PBEsol predicts that ZnPdIrCa2 in Imm2 has a cell volume per atom of 20.2 Å³/atom.
vdW-DF2 gives ordered Hf0.25Zr0.75InN2 in I4mm (remark: doubtful: it includes the strain energy of another functional's geometry) a ΔH_mix relative to HfInN2 (P4/nmm) and ZrInN2 (P4/nmm) of -1.124 meV atom⁻¹.
BEEF-vdW predicts that a neutral vacancy on the Pt sublattice (site 1 of 4) in Cu2Pt9Mo in P4/mmm (simulation box of 48 atoms) has an electronic density of states near the Fermi level (within about 0.4 eV) of 0.985 states/eV per atom.
GAM gives a neutral vacancy on the Pd sublattice in Sn3Ag5Au3Pd in P3m1 (supercell size: 48 atoms, reference: pure elements) (remark: doubtful: it includes the strain energy of another functional's geometry) an E_form of 1.35 eV.